We ran ωB97X-D3(BJ) on the saddle point for the gas-phase RuCl4 + HCOOH → Ru(HCOO)Cl3 + HCl protonolysis reaction (singlet path) and found that its length of the breaking Ru–Cl bond is 2.61 Å, its MBO(Ru–Cl) for the breaking bond is 0.39, its length of the breaking H–O bond is 2.59 Å, its MBO(H–O) for the breaking bond is 0.00, its length of the forming Ru–O bond is 1.92 Å and its Mayer bond order of the forming Ru-O bond is 0.83.
When F on N's site with added H near the interface of SiO2 on the polar faces of GaN (3.2 Å into the GaN from interface 1, the Ga face, (0001), of GaN against SiO2) is calculated with HISS (remark: one site in one model; an unsure charge correction; its depth differs with its charge; the same calculation in HSE06 missed its lab check), the E_t − E_v (+3/+1), GaN is 1.99 eV.
We ran PBEsol on HSE06 geometries on a vanadium substitutional on silicon in 3C-silicon carbide in #216 (3C polytype, charge -1, spin 1, about Td symmetry, nucleus: V with 4 C at 2.02 Å, part of the defect and with the most spin) (remark: not checked against measurements; not a gapped ground state in this method) and found that its eQV_zz/h (⁵¹V) is 0.00 MHz.
When gaseous W(CO)3 (name: tricarbonyltungsten) is calculated with binary-encounter-Bethe (BEB) theory on G0W0 levels//ωB97X-D3(BJ) (remark: not checked against measurements), the 8 eV total electron ionisation (EI) cross-section is 0.0232 Å², the 10 eV total electron ionisation (EI) cross-section is 1.07 Å², the 12 eV total electron ionisation (EI) cross-section is 2.11 Å², the 15 eV total electron ionisation (EI) cross-section is 3.52 Å², the 20 eV total electron ionisation (EI) cross-section is 6.87 Å² and the 30 eV total electron ionisation (EI) cross-section is 11.5 Å².
We ran transition-state theory on HSE06-D3(BJ)//r²SCAN+rVV10 on the reaction Si3H8(g) → Si3H7* + H* (dissociative adsorption; Si3H7 goes to the Ge rest atom and H to the Ge adatom) at an adatom and the nearest rest atom (bare Ge and bare Ge) on clean Ge(111)-2×2 adatom surface (1.66 nm² cell) (remark: r2SCAN+rVV10 missed its lab check on barriers) and found that its log10 k_ads→TS (k in s⁻¹) at 300 °C is 6.3, its log10 k_ads→TS (k in s⁻¹) at 400 °C is 7.0 and its log10 k_ads→TS (k in s⁻¹) at 500 °C is 7.5.
We ran r²SCAN with a full core hole on an O atom (neighbours Zn at 1.93 Å (which has 4 O), Zn at 2.01 Å (4 O), Zn at 2.03 Å (4 O), Zn at 2.27 Å (4 O)) in amorphous Ga-Zn oxide (Ga:Zn = 1:2) (defect-free, quenched sample 1, 1 eV broadening, energy scale calibrated to ZnO's measured peak) (remark: not checked against measurements; a learned potential made the glass) and found that its peak absorption cross section at the oxygen K edge (1st peak out of 2) is 1.06 Mb and its oxygen K-edge photoabsorption cross section at peak 2 of 2 is 0.88 Mb.
We ran r²SCAN on a Ga atom (bonded to 4 O; 3.38 Å from the defect) at an O vacancy (charge 0; the missing O was bonded to 1 In and 2 Ga; nearest metals Ga at 1.5 Å, In at 1.8 Å, Ga at 2.3 Å, Ga at 3.2 Å and Ga at 3.4 Å) in a-InGaO (In:Ga = 1:5) (remark: not checked against measurements; a learned potential made the glass; with the core hole its sign may differ) and found that its initial-state Ga 1s binding energy relative to the average for gallium in the defect-free film is -0.11 eV and its Ga 1s BE shift (initial state only, same atom, defective minus pristine) is -0.01 eV.
When a C atom (bonded to 3 H and O) of intact adsorbed MeOH on hydroxylated monoclinic HfO2(-111), with 2.3 terminal OH, 2.3 bridging OH and 2.3 H2O per nm² (coverage 0.76 per nm²) is calculated with PBEsol ΔSCF on r²SCAN+rVV10 geometries (remark: its lab check passed, but had no case like this), the C 1s binding energy (referenced to the vacuum level of the adsorbate-free surface, calibrated to one measured line) is 291.89 eV.